Simulation summary

crystal; space group; system; theory; remark; result
amorphous In-Zn oxide (In:Zn = 1:3); -; "O atom (bonded to 1 In and 3 Zn; 2.96 Å from the defect) at interstitial H (charge -1; as H on metal; nearest metals Zn at 1.6 Å, Zn at 1.9 Å, In at 2.2 Å, Zn at 3.0 Å and Zn at 3.1 Å)"; LAK on r2SCAN geometries; "such values missed their lab check; a learned potential made the glass; usually not the lowest form at this charge"; NQCC C_Q for ¹⁷O -3.84 MHz
the reaction Al(N(CH3)3)* → Al* + N(CH3)3* on Pt(111); -; -; rev-vdW-DF2; this method missed its lab check; forward activation barrier from the adsorbed reactant 1.45 eV
(110) surface of germanium with every outermost atom terminated by a single hydrogen atom; -; etch step (*Ge)(*GeH)2GeBr + H2O(g) → (*Ge)(*GeH)GeBr(OH) + *GeH2 (H2O breaking the Ge-Ge chain bond), 1.36 nm² surface cell; rev-vdW-DF2//r2SCAN+rVV10; r2SCAN+rVV10 missed its lab check on barriers; "E_act (adsorbed reactants → TS) 2.48 eV; TS energy relative to isolated reactants 2.26 eV; reverse barrier height 0.96 eV"
Mg/Sn co-substituted GaN in the layered hexagonal phase, kept flat, with cation-site fractions of 25% and 25%, respectively; -; cell and ions relaxed to zero stress, single Ga24Mg12Sn12N48 SQS cell; PBEsol; not checked against measurements; "lattice constant a 3.484 angstrom; cell length c 4.628 angstrom"
stibnite Sb2S3; Pnma; K_i, growth conditions chosen to minimise the dopant's formation energy, K chemical potential -2.58 eV referenced to the element; r2SCAN+rVV10 with HSE06 band edges; "a lower state may be missing; not converged with the cell's size; not checked against measurements"; "formation energy in the +1 charge state with the Fermi level at the valence band maximum 0.52 eV; formation energy (E_F = E_g/2) 1.43 eV"
luzonite Ga3AlAs4; P-43m; Pd_Al, ordered phase of the alloy; r2SCAN with HSE06 band edges; less sure for a partly filled d or f shell; "(1+/0) level relative to the valence band maximum 0.30 eV; (1+/0) level's depth below the conduction band minimum 1.37 eV; (0/1-) level relative to the valence band maximum 0.74 eV; (0/1-) level's depth below the conduction band minimum 0.93 eV; (1-/2-) level relative to the valence band maximum 1.26 eV; (1-/2-) level's depth below the conduction band minimum 0.41 eV"
In-Zn-O in the amorphous phase (In:Zn at. ratio 2:1); -; "H atom (of a hydroxyl; nearest O at 0.995 and 1.73 Å; its O has Zn at 2.06 Å (which has 4 O), In at 2.19 Å (6 O)) at interstitial H (charge -1; as a hydroxyl; nearest metals Zn at 2.4 Å, In at 2.8 Å, In at 2.9 Å, In at 3.0 Å and In at 3.1 Å)"; LAK on r2SCAN geometries; "such values missed their lab check, which had only other elements; a learned potential made the glass; metals trap two of the electrons, and in HSE06 such forms are almost never as stable as charge +1"; "²H quadrupole coupling constant C_Q 0.206 MHz; EFG asymmetry parameter η 0.03"
vacancy-compensated Sc-doped Pca2₁ HfO2, Sc on 12.5% of cation sites and vacancies on 3.12% of O sites; -; (001) layer under equibiaxial strain of +2%, one Hf28Sc4O62 special quasi-random cell, domain-wall-free switching with interchange of spacer and polar sublayers; r2SCAN+rVV10; not checked against measurements; "E_reversed − E_initial (dopants fixed in place) 26.2 meV per formula unit; P_s = ΔP/2 along the c axis 44.6 μC cm⁻²"
the reaction Zr(N(CH3)2)3(Cp)* → Zr(cyclo[CCHCHCHCH])(N(CH3)2)3* + H* on Si-terminated ZrSi2(021) (axes c < a < b); -; -; optB88-vdW//rev-vdW-DF2; this method puts whole depositions too far uphill; energy of reaction with all species adsorbed separately -1.01 eV
a-InGaZnO (In:Ga:Zn = 2:1:2); -; "Ga atom (bonded to 4 O; 3.61 Å from the defect) at interstitial H (charge -1; as a hydroxyl; nearest metals In at 2.6 Å, In at 2.6 Å, Zn at 2.8 Å, In at 2.9 Å and Zn at 3.1 Å)"; r2SCAN; "not checked against measurements; a learned potential made the glass; it may ionize in a larger cell; metals trap two of the electrons, and in HSE06 such forms are almost never as stable as charge +1; without the cell's charged background, about 0.2 eV higher per unit of positive charge; with the core hole its sign may differ"; "initial-state ΔBE(Ga 1s) vs. the Ga mean in the defect-free film -0.23 eV; Ga 1s binding energy shift without final-state effects, relative to the same atom in the absence of the defect -0.31 eV"
monoclinic ZrO2; P21/c; nearest-neighbor Ge_Zr–Ca_Zr pair, most stable configuration of each charge state; DD-r2SCAN; "the pair may not be bound; its two charges lie on unlike sites or axes; not checked against measurements"; "(2-/4-) level relative to the valence band maximum 4.74 eV; pressure coefficient of ε(-2/-4) − E_V 49 meV/GPa; pressure coefficient of the (-2/-4) transition level relative to the conduction band, as depth below the CBM -47 meV/GPa"
Ir atom inserted into amorphous Nb2O5; -; cell average, taking the minimum-energy configuration from each cell; DD-PBE0 on r2SCAN geometries; "not checked against measurements; a learned potential made the glass"; (3+/1+) level relative to the valence band maximum 2.98 eV
Ir(CH2CHCH2)(ads) → Ir(CH2CHCH)(ads) + H(ads) on the Ir(100) surface; -; -; rev-vdW-DF2; this method missed its lab check; forward activation barrier from the adsorbed reactant 0.31 eV
a-InGaZnO (In:Ga:Zn = 5:1:6); -; "O atom (bonded to 4 In; 3.96 Å from the defect) at interstitial H (charge -1; as H on metal; nearest metals Zn at 1.7 Å, In at 1.9 Å, Zn at 2.2 Å, Zn at 3.3 Å and In at 3.5 Å)"; r2SCAN; "such values missed their lab check; a learned potential made the glass; usually not the lowest form at this charge"; "NQCC C_Q for ¹⁷O 2.22 MHz; EFG asymmetry parameter η 0.65"
hydroxylated (-111) surface of monoclinic HfO2 with 2.3 terminal and 2.3 bridging OH groups per nm²; -; "C atom (in C8H20N2OTa; bonded to 3 H and C; C-C 1.52 Å; one of 2 alike) of the adsorbed product of the step O-Ta(NtBu)(NEt2)2* + H2O → O-Ta(NtBu)(NEt2)(OH)* + HNEt2 (earlier: Ta(NtBu)(NEt2)3 binds at O-H and loses NEt2 as HNEt2), at a coverage of 0.76/nm²"; PBEsol ΔSCF on r2SCAN+rVV10 geometries; "its lab check passed, but had no case like this; the product may have lower forms"; E_B(C 1s) (adsorbate-free surface E_vac = 0, calibrated to one experimental line) 290.22 eV
O-site Cl dopant in low-density a-InGaZnO4 (4.75 g/cc); -; threefold O site in the pristine host, with Zn at 2.06 Å and In at 2.07 and 2.09 Å; HISS; "a learned potential made the glass; not checked against measurements; one site in one model; includes a lasting rearrangement of the glass"; Fermi level, counted upwards from the conduction band minimum, at which the ion takes two electrons and parts into a neutral O vacancy and a distant ion (charge +1) -1.00 eV
N2H4 over fluorinated c-In2O3(111) (bixbyite, 3.4 F_br per nm²); -; non-dissociative adsorption, θ = 0.56 nm⁻²; HSE06-D3//r2SCAN+rVV10; not checked against measurements; E_ads (negative for stable adsorption) -1.62 eV
the transition state of the gas-phase ligand exchange In(CH3)3 + Si(CH3)3(N(CH3)2) → In(N(CH3)2)(CH3)2 + Si(CH3)4; -; singlet path; ωB97X-D3(BJ); -; "length of the developing silicon–carbon bond 2.30 angstrom; Mayer bond order of the incipient Si···C bond 0.56"
the reaction SiH4* + F* → SiH3* + HF* on Mo(321) precovered with 10.8 F per nm²; -; 1.11 nm² cell; harmonic transition-state theory on RPBE//rev-vdW-DF2; the layer rearranges into a higher form than its reference, and a lower one may exist; log10 k_b (s⁻¹ per site, unit coverages) at 300 °C 1.7
hexagonal MoSi2; P6222; cleavage fracture on (0001) planes, C40 phase, cleavage at an interlayer spacing of 2.19 Å, mixed Mo/Si termination on both faces; r2SCAN; treated as a metal, though r2SCAN gives it a small gap; "cleavage stress σ at an opening of 1.05 Å (unrelaxed) 24.5 GPa; cleavage stress σ at an opening of 1.4 Å (unrelaxed) 15.1 GPa; cleavage stress σ at an opening of 1.9 Å (unrelaxed) 6.40 GPa; cleavage stress σ at an opening of 2.6 Å (unrelaxed) 2.25 GPa; cleavage stress σ at an opening of 3.6 Å (unrelaxed) 0.63 GPa"
Fd-3m diamond containing 2.8×10²¹ cm⁻³ of substitutional As (1.56% of all C sites); -; periodic dopants in charge state q = 0, undoped lattice parameters from r2SCAN, w/o SOC; HSE06 on r2SCAN geometries; not checked against measurements; "no. of mobile electrons per dopant atom 1; calculated band gap of the pristine host 5.295 eV"
wurtzite GaN; P63mc; nearest-neighbor Be_Ga–Al_Ga pair, charge 0, spin 1/2, about Cs symmetry, nucleus: N with 1 Al at 1.90 Å and 3 Ga at 1.96 Å, 2.91 Å from the atom with the most spin; DD-PBE0 on HSE06 geometries; -; "isotropic hyperfine parameter A_iso of ¹⁴N 3.80 MHz; ¹⁴N anisotropic hyperfine constant b (A∥ = a + 2b) 2.51 MHz; ¹⁴N quadrupole coupling constant e²qQ/h -0.73 MHz; ∫(ρ↑ − ρ↓) dV over the atom's Voronoi cell 0.043 electrons"
a-Si2N2O terminated by NH2 (1.7 nm⁻²), OH (3.4 nm⁻²) and NH (3.4 nm⁻²); -; "O atom (in HO2; bonded to H and O; accepting an H bond from O, donating an H bond to N) of the adsorbed product of the step NH2* + H2O2 → OOH* + NH3, at a coverage of 0.85/nm²"; r2SCAN on r2SCAN+rVV10 geometries; "one small patch, and a learned potential made the glass; the surface is metastable, as it has a lower form; the product may have lower forms"; ground-state Bader charge of O -0.66 e
clean Si(100)-p(2×2) with buckled dimers; -; one impact of a neutral 50 eV Ne atom, arriving at 90° to the surface plane, directed at a point 0.1 Å from the highest silicon atom, line of approach 0.10 Å from top Si and 1.82 Å from Si 1.4 Å down from the top, target at 0 K, as the force on the impinging particle reaches its maximum; r2SCAN molecular dynamics; "the pseudopotentials make the closest collision's repulsion too low; the slab is thin for this impact; one trajectory, not a mean"; instantaneous penetration depth of the projectile from the topmost host atom (negative above it) -0.76 angstrom
a-InGaZnO (In:Ga:Zn = 1:2:1); -; "In atom (bonded to 6 O; 2.64 Å from the defect) at an O vacancy holding two H (charge +2; as one H on metal and a hydroxyl; the missing O was bonded to 1 In, 1 Ga and 1 Zn; nearest metals Zn at 1.9 Å, Ga at 2.1 Å, In at 2.9 Å, Ga at 3.3 Å and Ga at 3.3 Å)"; r2SCAN; "not checked against measurements; a learned potential made the glass; without the cell's charged background, about 0.2 eV higher per unit of positive charge; with the core hole its sign may differ"; "initial-state ΔBE(In 1s) vs. the In mean in the defect-free film -0.15 eV; In 1s binding energy shift without final-state effects, relative to the same atom in the absence of the defect -0.25 eV"
near-interface V_Ga, fully strained (pseudomorphic) Al0.25Ga0.75N on GaN(0001); -; 1.6 Å into the GaN from interface 2, the N face, (000-1), of GaN against Al0.25Ga0.75N, at a site bonded to 4 N, Fermi level at the VBM of GaN, against α-Ga; r2SCAN; "one site in one model; not checked against measurements"; "formation energy, charge state 0 7.47 eV; formation energy, charge state -1 8.38 eV; formation energy, charge state -2 9.71 eV; formation energy, charge state -3 11.46 eV"
Si-O bond breaking by H2O in the water-solvated Si(OSiH3)2(OH)-OH cluster model of SiO2; -; 3 additional explicit water molecules, pure water, associative mechanism; r2SCAN-D4/SMD//B3LYP-D4; "this method missed its lab check; the change with temperature is unreliable"; "base-10 logarithm of the per-bond Eyring rate (s⁻¹) in neat water at 80 °C -0.3; base-10 logarithm of the per-bond Eyring rate (s⁻¹) in neat water at 160 °C 0.3"
α-quartz SiO2; -; nearest-neighbor K_i–Mg_Si pair, charge 0, spin 1/2, about C1 symmetry, nucleus: K with 9 O at 2.43 to 3.07 Å and 1 Mg at 2.78 Å, part of the defect, 4.28 Å from the atom with the most spin; DD-PBE0 on HSE06 geometries; "HSE06, which gave the structure, may spread the hole too far; the isotropic part lacks core polarization"; "isotropic ³⁹K hyperfine coupling a 1.50 MHz; anisotropic ³⁹K hyperfine constant b (A∥ = a + 2b) 0.62 MHz"
cubic BAs; F-43m; Ge_B, μ_tot(q = +1) = 0 μB, μ_tot(q = 0) = 1 μB; HISS; such values missed their lab check; spectral width of the emission at T = 0 K (h⁺ capture, initial q = 0) 0.07 eV
conversion of adsorbed HCOOH to adsorbed CHOH plus adsorbed oxygen on Ru(0001) covered beforehand by 1.3 DMPD per nm²; -; 1.59 nm² cell, dmpd: 2,4-dimethylpentadienyl; harmonic transition-state theory on r2SCAN+rVV10//rev-vdW-DF2; the same calculation in rev-vdW-DF2 missed its lab check on clean surfaces' barriers; "log10 k_fwd (s⁻¹) at 200 °C 5.9; log10 k_fwd (s⁻¹) at 300 °C 7.0; log10 k_fwd (s⁻¹) at 400 °C 7.8"
a single Co adatom on Ta(110) with Zr in a quarter of its top layer; -; -; PBEsol; "the same calculation in r2SCAN+rVV10 missed its lab check on metal adatoms; functionals disagree on its spin; the added element's arrangement is assumed"; E_ads (vs. isolated atom, negative = bound) -5.712 eV
single arsenic vacancy near the interface of fully strained In0.5Al0.5As on (001)-oriented In0.5Ga0.5As; -; distance into In0.5Al0.5As from interface 1: 5.1 Å, first coordination shell of 2 Al and 2 In; TASK; "one site in one model; the same calculation in HSE06 missed its lab check"; spacing of the (q/q−1) and (q+1/q) charge transition levels, U_eff = ε(q/q−1) − ε(q+1/q), at q = 0 -0.25 eV